With rev-vdW-DF2//r²SCAN+rVV10, we obtain for bis(cyclopentadienyl)dimethylhafnium adsorbed on W (110), bare (1.13 nm² supercell) (remark: this method missed its lab check on desorption; the adsorbed molecule has a nearly broken bond) a molecular adsorption energy, E(surface + molecule) − E(surface) − E(molecule) of -3.79 eV.
Calculations on one Si atom on free-standing monolayer h-BN with a single N vacancy (the relaxed defect's two sides differ, and one is called the upper, where it lands from above) with rev-vdW-DF2 on r²SCAN+rVV10 geometries yield a net magnetic moment of 1 μB.
Calculations on the W interstitial in silicon (spin-polarized, total moment 1 μB at charge state +1 and 0 μB at charge state 0) with HSE06 (remark: such values missed their lab check) yield a reorganization energy in charge state +1, from the optimized geometry of charge state 0 of 0.09 eV, a Huang–Rhys S of the final charge state +1 after a vertical transition at the geometry of charge state 0 of 3.7, an effective vibrational energy ħΩ of the charge +1 state along the +1/0 configuration coordinate of 24 meV, a reorganization energy in charge state 0, from the optimized geometry of charge state +1 of 0.09 eV, a Huang–Rhys S of the final charge state 0 after a vertical transition at the geometry of charge state +1 of 3.4 and an effective vibrational energy ħΩ of the charge 0 state along the +1/0 configuration coordinate of 26 meV.
Calculations on GeH₄ precursor or gas species adsorbed on hydroxylated anatase TiO₂(001), terminal OH site density 4.7/nm² (molecular adsorption, coverage 0.78 nm⁻²) with HSE06-D3//r²SCAN+rVV10 (remark: not checked against measurements; the real surface's reconstruction is left out) yield an E_slab+ads − E_slab − E_ads,free of -0.36 eV.
Calculations on the reaction Si-O + HF → Si-F + H-O of one molecule with one Si-O bond in phosphosilicate glass (P/Si molar ratio 0.125, simulated as Si₃₂P₄O₇₄) (representative scissile bond of 1.61 Å, attacked Si center 4-fold coordinated by O, departing O 2-fold by Si with a bond angle of 162°) with rev-vdW-DF2 on r²SCAN+rVV10 geometries (remark: the same calculation in r2SCAN+rVV10 missed its lab check on reaction energies; the glass is a bond-switching model) yield a ΔEr with respect to the isolated gas molecule and the empty glass host (exothermic if < 0) of -0.24 eV.
Calculations on the decomposition of surface-bound CH₃C(C)C(C)CH₂ to surface-bound CH₂C(C)C(C)CH₂ and H on Ru(0001) with 3.9 coadsorbed O atoms per nm² (surface cell area 1.02 nm²) with rev-vdW-DF2 (remark: this method missed its lab check on clean surfaces' barriers; the layer rearranges into a higher form than its reference, and a lower one may exist) yield an energy barrier for the surface reaction from the adsorbed initial state of 1.00 eV, an Ea,rev (from separately adsorbed products) of 0.74 eV and a ΔEa,app (covered − clean), with gas-phase reference states of 0.99 eV.
With PBE0-D3(BJ), we obtain for the gas-phase reaction Sr(OH)2 → Sr(OH) + OH a length of the Sr-O bond to the dissociating ligand before dissociation of 2.152 Å, a sum of Wiberg-Mayer bond orders to the leaving ligand of 0.35, an inverse compliance constant of the breaking bond of 200 N/m, a net charge on the dissociating ligand in the undissociated reactant from Bader analysis of -0.83 e and a non-ZPE-corrected dissociation energy to fragments in their unrelaxed geometries of 426 kJ mol⁻¹.
With r²SCAN+rVV10, we obtain for single Mn atom on freestanding h-BN monolayer with a 21.8° tilt grain boundary of pentagon-heptagon (5-7) pairs containing B-B bonds (at the highest point of the minimum-energy path through the sheet) an out-of-plane position relative to the sheet center plane of -0.01 Å, a Mn Bader charge of 0.85 e, a local magnetic moment on the Mn atom from Hirshfeld partitioning of 2.96 μB, a total spin magnetic moment of 3 μB, a r_min(Mn–N) of 1.81 Å and a r_min(Mn–B) of 1.84 Å.
With optB88-vdW//rev-vdW-DF2, we obtain for the orthorhombic rhodium silicide (101) surface [Pnma, #62] (outer planes as cut: Si/Si/Rh2/Rh2 at depths of 0.0/0.5/0.7/2.4 Å, axes: 5.6 × 3.1 × 6.4 Å) (remark: not checked against measurements) a γ_surf of 1.87 J/m2.
With PBE0-D3(BJ)//ωB97X-D3(BJ), we obtain for the gas-phase reaction CH3CH2SH + Si(OCH3)(OSiH3)3 → CH3OH + Si(OSiH3)3(SCH2CH3) (second reactant: a molecular model of a methoxy group; surface modeled: silica) (remark: not checked against measurements) a 298 K reaction enthalpy of 47.8 kJ mol⁻¹.
Calculations on an O atom (bonded to 1 In and 3 Zn; 3.02 Å from the defect) at an O vacancy (charge 0; the missing O was bonded to 1 In, 1 Ga and 2 Zn; nearest metals Ga at 1.5 Å, In at 2.0 Å, Zn at 2.1 Å, Zn at 2.8 Å and Zn at 2.9 Å) in a-InGaZnO (In:Ga:Zn = 5:1:6) with HSE06 on r²SCAN geometries (remark: such values missed their lab check; a learned potential made the glass) yield an electric quadrupole coupling constant C_Q of the O-17 nucleus of 1.53 MHz.
With HSE06, we obtain for Pca2₁ Hf₀.₅Zr₀.₅O₂ with 18.8% Dy on cation sites, compensated by vacancies on 4.69% of O sites (fully relaxed (zero stress), one Hf₁₃Zr₁₃Dy₆O₆₁ SQS realization, single ferroelectric domain, Voigt axes 1 ∥ long lattice vector and 3 ∥ P counted from fluorite) (remark: not checked against measurements; the polar phase is strongly distorted; a more distorted form of the stress-free polar phase is lower) an elastic stiffness constant C11 of 314 GPa, an elastic stiffness constant C22 of 378 GPa, an elastic stiffness constant C33 of 372 GPa, an elastic stiffness constant C23 of 129 GPa, an elastic stiffness constant C13 of 97 GPa and an elastic stiffness constant C12 of 126 GPa.
With rev-vdW-DF2, we obtain for an ordered monolayer of the alcohol C4H10O (R-OH → RO* + H*, R = butyl, H* on a surface anion) on clean monoclinic HfO₂(-111) (remark: not checked against measurements; a small difference, which magnifies errors; at one density or more, protons moved, so the layer isn't quite the equation's product) an incremental reaction energy per added molecule (2.29 → 4.58 nm⁻², negative if exothermic) of -1.5 eV.
Calculations on the gas-phase ion-pair formation e⁻ + (SiF3)2O → SiF3O⁻ + SiF3⁺ + e⁻ (parent molecule: hexafluorodisiloxane) with r²SCAN-D4//ωB97X-D3(BJ) (remark: not checked against measurements) yield a thermochemical threshold at 0 K of 11.12 eV.
Calculations on V_O defect in amorphous In-Ga-Zn oxide, In/Ga/Zn = 5/1/3 with HISS + transition-state theory with r²SCAN prefactors (remark: a learned potential made the glass; not checked against measurements) yield a SD over samples of the activation energy for defect diffusion (charge +2, 100–400 °C) of 0.24 eV.
With r²SCAN, we obtain for Si on N's site at the inversion domain boundary of the type IDB* on (10-10) in InN [P63mc] (charge -1) (remark: not checked against measurements) a ΔE_seg (site adjacent to the fault plane, nearest position, negative = segregation favored) of 0.172 eV and an E_seg at the most stable site near the fault, negative for binding of -0.006 eV.
With ωB97M-V//r²SCAN+rVV10, we obtain for the reaction Mo(cht)(CO)2* + H2 → Mo(cht)(CO)2(H2) (which leaves the surface) on amorphous Al2O3 with 7.2 OH per nm², carrying the product of Mo(cht)(CO)3 → Mo(cht)(CO)2* + CO (1.11 nm² supercell) (remark: not checked against measurements; one patch of a glass that a learned potential made; the slab has a lower form) an activation barrier from the adsorbed state of 0.86 eV, a transition-state energy relative to the separated reactants of 0.70 eV, a ΔE, separated reactants → adsorbed products of 0.26 eV, a ΔE, separated reactants → separated products of 1.35 eV and a by-product desorption energy of 1.09 eV.
Calculations on the gas-phase dissociative ionization e⁻ + GeMeF → GeF⁺ + CH3 + 2 e⁻ with CCSD(T)//ωB97X-D3(BJ) (remark: not checked against measurements) yield a thermochemical threshold at 0 K of 10.28 eV.
With PBEsol + dilute-defect thermodynamics with r²SCAN vibrations, we obtain for a vacancy on the Al sublattice in cubic AlMo₃ [Pm-3n, #223] (remark: the same calculation in r2SCAN missed its lab check on diffusion in compounds) a log₁₀ of the thermal-equilibrium defect concentration per lattice site at 400 °C at exact stoichiometry of -23.2, a log10 of the equilibrium defect concentration per lattice site at 400 °C with 0.2 at.% excess Al of -28.1 and a log10 of the equilibrium defect concentration per lattice site at 400 °C with 0.2 at.% excess Mo of -18.3.
With r²SCAN, we obtain for Bi on Zn's site in Zn2SnO4 [P4122] (on the 4c site with 4 O neighbours at a mean 1.99 Å) a nearest-neighbour distance dNN of Bi (neighbour: O), charge +3 of 2.05 Å, an off-center displacement of Bi (charge state +3) of 0.02 Å, a nearest-neighbour distance dNN of Bi (neighbour: O), charge +2 of 2.11 Å, an off-center displacement of Bi (charge state +2) of 0.03 Å, a nearest-neighbour distance dNN of Bi (neighbour: O), charge +1 of 2.16 Å and an off-center displacement of Bi (charge state +1) of 0.01 Å.
Calculations on a vacancy on the Zn sublattice in monoclinic IGZO [P2/m, #10] (Ga and Zn ordered in rows, charge -1, spin 1/2, about Cs symmetry, nucleus: O with 2 Ga at 1.84 Å and 1 Zn at 2.16 Å, 3.06 Å from the atom with the most spin) with HSE06 (remark: this charge is never the stable one) yield a l = 1 component of the spin population in the atom's PAW sphere of 0.026 electrons.
Calculations on the gas-phase dissociative ionization e⁻ + GeH3(NMe2) → GeH2(NMe2) + H⁺ + 2 e⁻ with ωB97M-V//ωB97X-D3(BJ) (remark: not checked against measurements) yield a thermochemical threshold at 0 K of 16.78 eV.
Calculations on a surface Mo atom (bonded to 10 Mo, and to O of the adsorbate; 0.1 Å above the adsorbate-free surface's top heavy atom) beside intact adsorbed BuOH on bare (110)-oriented molybdenum surface (at a coverage of 0.89/nm²) with RPBE ΔSCF on r²SCAN+rVV10 geometries (remark: its lab check passed, but had no case like this) yield a Mo 3d5/2 binding energy (referenced to the Fermi level, calibrated to one measured line) of 227.88 eV and a Mo 3d5/2 binding energy shift relative to the substrate peak of -0.02 eV.
Calculations on N on the Ga site in gallium nitride (charge +1, spin 1/2, about C3v symmetry, nucleus: Ga with 4 N at 1.87 to 1.96 Å, 3.51 Å from the atom with the most spin, mean of 3 alike) with DD-PBE0 on HSE06 geometries yield a CQ(⁶⁹Ga) of -20.3 MHz and a Voronoi spin population of the atom of 0.002 electrons.
Calculations on the Al/Rh-terminated (110) face of RhAl with one magnesium atom substituted at a top-layer aluminum site with BEEF-vdW on rescaled rev-vdW-DF2 geometries (remark: the same calculation in rev-vdW-DF2 missed its lab check on pure metals) yield a Mg-for-Al substitution energy vs. solid magnesium and aluminum of 0.43 eV and a ΔE_seg (this site minus the equivalent site at 4.3 Å depth) of -0.31 eV.
With rev-vdW-DF2, we obtain for CH₂C(CH)C(CH₂)CH₂ adsorbed on the (100) facet of RuAl with Al as the terminating layer a closest C(ads)–Al(surf) contact of 1.98 Å and a longest intra-adsorbate C-C bond length of 1.48 Å.
With a collision-limit estimate on ωB97M-V//PBE0-D3(BJ) with Lindemann falloff, we obtain for the gas-phase reaction AlH2F → AlH2 + F (remark: not checked against measurements) a lg(k_upper / s⁻¹) at 300 °C, 100 Pa of N₂ of -47.1.
With HSE06, we obtain for rhombohedral Lu₃Pd₄ [R-3, #148] (relaxed using the r2SCAN functional) a ρ₀λ product along a (constant mean free path approximation) of 21.8 ×10⁻¹⁶ Ω m², a (ρ₀λ)_c, constant mean free path of 23.8 ×10⁻¹⁶ Ω m² and a ρλ product (constant mean free path, from the direction-averaged conductivity) of 22.5 ×10⁻¹⁶ Ω m².
With CCSD(T)//PBE0-D3(BJ), we obtain for the gas-phase reaction BF2(OH) → BF2 + OH (remark: not checked against measurements) a bond-breaking enthalpy at 298 K of 628.1 kJ mol⁻¹.
With ωB97M-V//ωB97X-D3(BJ), we obtain for electron-impact cracking of SnF₂Cl gas to SnFCl⁺ + F + 2e⁻ (remark: not checked against measurements) a thermochemical threshold at 0 K of 13.16 eV.
With HSE06 on r²SCAN geometries, we obtain for a Zn atom (bonded to 5 O; 3.87 Å from the defect) at interstitial H (charge -1; as a hydroxyl; nearest metals Zn at 2.4 Å, Zn at 2.4 Å, Zn at 2.6 Å, Zn at 2.6 Å and Zn at 3.3 Å) in a-GaZnO (Ga:Zn = 1:5) (remark: such values missed their lab check; a learned potential made the glass; it may ionize in a larger cell; metals trap two of the electrons, and in HSE06 such forms are almost never as stable as charge +1; includes a lasting rearrangement of the glass) a zinc-67 quadrupolar coupling C_Q of 28.7 MHz.
Calculations on a C atom (bonded to 3 H and N; one of 3 alike) of gaseous trihydrido(trimethylamine)aluminium (AlH3(NMe3)) (isolated molecular species) with r²SCAN ΔSCF on r²SCAN+rVV10 geometries (remark: its lab check passed, but lacked some of these elements) yield a C 1s CEBE (vs. vacuum, calibrated to one measured line) of 292.14 eV, a C 1s XPS peak shift in binding energy, referenced to C with 4 bonded H neighbours in CH₄ vapour of 1.30 eV, a C 1s BE shift, initial-state part (reference: C bonded to 4 H in gas-phase CH₄) of 1.95 eV and a final-state component ΔE_final of the C 1s shift from C bonded to 4 H in CH₄ gas of -0.65 eV.